When undoped KTa0.5Nb0.5O3 (alloy) is measured, the band gap is 3.6 eV. We ran PBEsol on a neutral O self-interstitial in ordered KTa0.5Nb0.5O3 [Amm2] (30-atom cell) and found that its calculated widest DOS gap near the Fermi level EF is 1.853 eV and its calculated HOMO-LUMO energy gap ΔEHL is 1.853 eV.